DFT results

Formula  Symmetry  System  Functional  Remark  Static dielectric constant
rhombohedral KNaBa2Br6  R3, no. 146  +1.5% biaxial strain in the (0001) plane, other dimensions held  r²SCAN  -  6
monoclinic CsCdAs  C2/m, no. 12  -  r2SCAN+D3(BJ)  doubtful  12
hexagonal Ba3BSbO3  P63/mmc, no. 194  -  PBEsol  -  14
tetragonal KHI2  I4/mcm, no. 140  -  r²SCAN  -  10